{"formula": "Hf2Sb3Te(110) surface", "sg": "Pnnm, #58", "xc": "r2SCAN+rVV10", "work function Φ [eV]": 4.48}
{"formula": "RhIr4(231) surface", "sg": "I4/m, #87", "xc": "r2SCAN+rVV10", "work function Φ [eV]": 5.24}